sperrylite (platinum diarsenide) by r2SCAN => calculated band gap 0.36 eV; vs experiment: band gap = 0.8 eV (thermal gap)
HfSiC<sub>2</sub> [#156], +1% uniaxial deformation along [0001] by r2SCAN => mean electron effective mass 0.37 m_e